Computed values

Formula  Symmetry  Functional  Remark  ΔHf [eV per atom]
trigonal B₂PSb  P3m1, trigonal  PET-MAD-S 1.6 (machine-learned potential)  -  0.08
hexagonal LiNaO  P6₃/mmc, hexagonal  LDA  -  -1.70
orthorhombic Ba₂BiO₆Ta  Pmm2, orthorhombic  LDA  doubtful: it includes the strain energy of another functional's geometry  -2.72
tetragonal CoEu₂In₈  P4/mmm, tetragonal  PBE+U  -  -0.26